Computed values

According to r²SCAN, orthorhombic BaAcAl6 (Pmm2) has a mass per unit volume of 4.33 g/cm^3, a decomposition energy ΔEd (compound minus competing phases) of 8 meV per atom, an energy of cohesion of 3.73 eV atom⁻¹ and a total density of states (TDOS) at EF of 0.39 per eV per atom.
At the r²SCAN level, trigonal Ta4Nb2Hg3C3 (P-3m1) shows a mass per unit volume of 13.44 g/cm^3, a decomposition energy ΔEd (compound minus competing phases) of 58 meV per atom, an energy of cohesion of 6.18 eV atom⁻¹ and a total density of states (TDOS) at EF of 0.53 per eV per atom.
At the r2SCAN+rVV10 level, tetragonal KBe4P3 (P4/mmm) shows a mass per unit volume of 2.25 g/cm^3, a decomposition energy ΔEd (compound minus competing phases) of -48 meV per atom and an energy of cohesion of 3.86 eV atom⁻¹.
According to r²SCAN, orthorhombic Rb2Si3B2O10 (I2_12_12_1) has a mass per unit volume of 3.26 g/cm^3, a decomposition energy ΔEd (compound minus competing phases) of 22 meV per atom and an energy of cohesion of 6.10 eV atom⁻¹.
According to r²SCAN, tetragonal AcIrSi (I4_1md) has a mass per unit volume of 10.68 g/cm^3, an energy of cohesion of 6.04 eV atom⁻¹ and a total density of states (TDOS) at EF of 0.461 per eV per atom.
At the r²SCAN level, hexagonal Sc3Si5 (P-62m) shows a mass per unit volume of 3.42 g/cm^3, a decomposition energy ΔEd (compound minus competing phases) of 26 meV per atom, an energy of cohesion of 5.05 eV atom⁻¹ and a total density of states (TDOS) at EF of 0.40 per eV per atom.
At the r²SCAN level, rhombohedral Ba3AlSnF5 (R-3m) shows a mass per unit volume of 4.87 g/cm^3 and an energy of cohesion of 4.94 eV atom⁻¹.
At the r²SCAN level, cubic IrZn (Pm-3m) shows a mass per unit volume of 15.81 g/cm^3, a decomposition energy ΔEd (compound minus competing phases) of 70 meV per atom, an energy of cohesion of 4.47 eV atom⁻¹ and a total density of states (TDOS) at EF of 0.79 per eV per atom.
According to r²SCAN, tetragonal Y4Sn2C (I4/mmm) has a mass per unit volume of 5.49 g/cm^3, a decomposition energy ΔEd (compound minus competing phases) of -13 meV per atom, an energy of cohesion of 5.21 eV atom⁻¹ and a total density of states (TDOS) at EF of 0.06 per eV per atom.
At the r²SCAN level, AlWN3 (Cc) shows a mass per unit volume of 5.26 g/cm^3, a decomposition energy ΔEd (compound minus competing phases) of 188 meV per atom and an energy of cohesion of 5.93 eV atom⁻¹.
At the r2SCAN+rVV10 level, tetragonal ZrVSb (P4/nmm) shows a mass per unit volume of 7.62 g/cm^3, an energy of cohesion of 5.12 eV atom⁻¹ and a total density of states (TDOS) at EF of 0.67 per eV per atom.
At the r²SCAN level, Ir3Zn (P-6m2) shows a mass per unit volume of 18.99 g/cm^3, an energy of cohesion of 5.75 eV atom⁻¹ and a total density of states (TDOS) at EF of 0.923 per eV per atom.